- Bi3As5Se12 (Pm): revTPSS (remark: doubtful: it includes the strain energy of another functional's geometry) enthalpy of mixing ΔH_mix from the Pnma end members Bi2Se3 and As2Se3 25.24 meV atom⁻¹